{"formula": "hydroxylated m-HfO2(-111) with terminal and bridging OH coverages of 2.3 and 2.3 nm⁻²", "case": "surface O atom (bonded to H and Hf, and to Ga of the adsorbate; accepting an H bond from O; 0.1 Å above the adsorbate-free surface's top heavy atom) beside intact adsorbed GaMe3, coverage 0.76 per nm²", "xc": "HSE06 ΔSCF on r2SCAN+rVV10 geometries", "remark": "its lab check passed, but had no case like this", "O 1s binding energy (referenced to the vacuum level of the adsorbate-free surface, calibrated to one measured line) [eV]": 536.65, "O 1s chemical shift referenced to the substrate's own O 1s line [eV]": 1.45}
{"formula": "adsorbate-free Mo (110) facet", "case": "O atom (bonded to C, and to 3 Mo of the surface) of intact adsorbed tBuCOOH, coverage 0.89 per nm²", "xc": "PBEsol ΔSCF on r2SCAN+rVV10 geometries", "remark": "its lab check passed, but had no case like this", "E_B(O 1s) (E_F = 0, calibrated to one experimental line) [eV]": 532.03}
{"formula": "bare (-111) surface of monoclinic ZrO2", "case": "surface O atom (bonded to 3 Zr; 2.5 Å below the surface's top heavy atom; one of 3 alike)", "xc": "PBEsol ΔSCF on r2SCAN+rVV10 geometries", "remark": "its lab check passed, but had no case like this", "O 1s CEBE (vs. vacuum, calibrated to one measured line) [eV]": 535.18, "O 1s chemical shift referenced to the substrate's own O 1s line [eV]": -0.16}
{"formula": "AlN(10-10) fully covered with Al-OH and N-H groups (one OH per top Al, one H per top N)", "case": "surface O atom (bonded to H and Al, and to Hf of the adsorbate; donating an H bond to O; level with the adsorbate-free surface's top heavy atom) beside the adsorbed product of the step O-H* + Hf(NMe2)4 → O-Hf(NMe2)3* + HNMe2, coverage 1.08 per nm²", "xc": "HSE06 ΔSCF on r2SCAN+rVV10 geometries", "remark": "its lab check passed, but had no case like this; the surface is metastable, as it has a lower form; the product may have lower forms", "O 1s binding energy (referenced to the vacuum level of the adsorbate-free surface, calibrated to one measured line) [eV]": 536.63}
{"formula": "hydroxylated α-cristobalite SiO2(101) (single silanols, 4.9 OH/nm²)", "case": "surface O atom (bonded to Si, and to Sn of the adsorbate; 0.4 Å below the adsorbate-free surface's top heavy atom) beside the adsorbed product of the step O-Sn(NMe2)3* + NH3 → O-Sn(NH2)(NMe2)2* + HNMe2 (earlier: Sn(NMe2)4 binds at O-H and loses NMe2 as HNMe2), coverage 0.61 per nm²", "xc": "r2SCAN ΔSCF on r2SCAN+rVV10 geometries", "remark": "its lab check passed, but had no case like this; the product may have lower forms", "O 1s binding energy (referenced to the vacuum level of the adsorbate-free surface, calibrated to one measured line) [eV]": 536.89, "O 1s chemical shift referenced to the substrate's own O 1s line [eV]": -1.08, "initial-state contribution to the substrate-referenced oxygen 1s binding-energy shift [eV]": -0.46, "final-state contribution to the O 1s core-level shift relative to the substrate peak [eV]": -0.62}
{"formula": "bare cubic TaN(100), distorted", "case": "O atom (bonded to H and C, and to Ta of the surface) of intact adsorbed HCOOH, coverage 0.65 per nm²", "xc": "PBEsol ΔSCF on r2SCAN+rVV10 geometries", "remark": "its lab check passed, but had no case like this; the thin slab distorts; the surface is metastable, as it has a lower form; the slab is probably too thin, so it may be 0.4 eV off; at best metastable, as a reacted form is lower", "E_B(O 1s) (E_F = 0, calibrated to one experimental line) [eV]": 533.54}
{"formula": "gaseous propionic acid (EtCOOH)", "case": "O atom (bonded to C), isolated molecule", "xc": "RPBE ΔSCF on r2SCAN+rVV10 geometries", "O 1s CEBE (vs. vacuum, calibrated to one measured line) [eV]": 537.95, "O 1s chemical shift referenced to the oxygen atom bonded to 2 H in the free H2O molecule [eV]": -1.95}
{"formula": "bare TiN(100) surface", "case": "O atom (bonded to 2 H, and to Ti of the surface) of intact adsorbed H2O, coverage 0.86 per nm²", "xc": "RPBE ΔSCF on r2SCAN+rVV10 geometries", "remark": "its lab check passed, but had no case like this", "E_B(O 1s) (E_F = 0, calibrated to one experimental line) [eV]": 534.08}
{"formula": "hydroxyl-covered (0001) face of alpha-Al2O3 bearing 15.3 bridged OH groups per square nanometre", "case": "O atom (in C8H8O2Ru; bonded to C; one of 2 alike) of the adsorbed product of the step Ru(chd)(CO)3 → Ru(chd)(CO)2* + CO (chd = 1,3-cyclohexadiene), coverage 0.73 per nm²", "xc": "r2SCAN ΔSCF on r2SCAN+rVV10 geometries", "remark": "its lab check passed, but had no case like this; the product may have lower forms", "O 1s binding energy (referenced to the vacuum level of the adsorbate-free surface, calibrated to one measured line) [eV]": 537.34, "O 1s chemical shift referenced to the substrate's own O 1s line [eV]": 3.10, "initial-state contribution to the substrate-referenced oxygen 1s binding-energy shift [eV]": 3.18, "final-state contribution to the O 1s core-level shift relative to the substrate peak [eV]": -0.08}
{"formula": "bare amorphous InGaZnO4", "case": "surface O atom (bonded to Zn, In and Ga; 2.3 Å below the adsorbate-free surface's top heavy atom) beside intact adsorbed SiMe3(NHSiMe3), coverage 0.86 per nm²", "xc": "PBEsol ΔSCF on r2SCAN+rVV10 geometries", "remark": "its lab check passed, but had no case like this; one small patch, and a learned potential made the glass; a bond of the surface opens", "O 1s binding energy (referenced to the vacuum level of the adsorbate-free surface, calibrated to one measured line) [eV]": 536.35, "O 1s chemical shift referenced to the substrate's own O 1s line [eV]": 0.26}
{"formula": "bare RuAl(110)", "case": "O atom (bonded to Mo) of intact adsorbed MoO2Cl2, coverage 1.00 per nm²", "xc": "PBEsol ΔSCF on r2SCAN+rVV10 geometries", "remark": "its lab check passed, but had no case like this; partly dissociated, with a bond stretched by over 18%; at best metastable, as a reacted form is lower", "E_B(O 1s) (E_F = 0, calibrated to one experimental line) [eV]": 530.16}
{"formula": "Ru(0001)-p(2×2)-O (θ = 1/4, hcp sites)", "case": "O atom (bonded to N) of intact adsorbed NO, coverage 0.99 per nm²", "xc": "PBEsol ΔSCF on r2SCAN+rVV10 geometries", "E_B(O 1s) (E_F = 0, calibrated to one experimental line) [eV]": 532.32}